Ta3Pt4 (I4/mmm) | r2SCAN | volume 16.5 Å³/atom
Co5Pd4Ni (P3m1), +1% uniaxial strain along [1-100] | PBEsol | volume 12.3 Å³/atom